Computed values

ωB97M-V//PBE0-D3(BJ) predicts that the gas-phase reaction Mo(OEt)6 + NH3 → Mo(NH2)(OEt)5 + EtOH (remark: not checked against measurements; the barrier from the reactants' complex may be much higher) has a one-step barrier height in enthalpy at 298 K with respect to the free reactants of 94.0 kJ/mol, a Δ‡G (one step, 298 K, 1 bar, from separated reactants) of 145 kJ/mol, a Δ‡G (one step, 500 K, 1 bar, from separated reactants) of 180 kJ/mol and a Δ‡G (one step, 700 K, 1 bar, from separated reactants) of 213 kJ/mol.
r2SCAN with semicore states predicts that a Ga atom (bonded to 4 O at 1.82 to 1.88 Å) in low-density amorphous InGaZnO4 (5.24 g/cm³) (defect-free, quenched sample 8) (remark: such values missed their lab check; a learned potential made the glass; the sign means little, as η is near 1) has a ⁷¹Ga quadrupolar coupling constant C_Q of -8.9 MHz.